Computed values

Formula	Case	Method	Remark	¹⁷O NMR quadrupolar coupling parameter C_Q [MHz]	Electric-field-gradient (EFG) asymmetry η
amorphous InGaZnO4 generated with a cooling rate of 3 K/ps	O atom (bonded to 1 In and 2 Ga; 3.71 Å from the defect) at interstitial H (charge -1; as a hydroxyl; nearest metals Ga at 2.4 Å, In at 2.5 Å, Zn at 2.6 Å, In at 2.6 Å and Ga at 3.5 Å)	r2SCAN	such values missed their lab check; a learned potential made the glass; metals trap two of the electrons, and in HSE06 such forms are almost never as stable as charge +1; includes a lasting rearrangement of the glass	5.95	0.41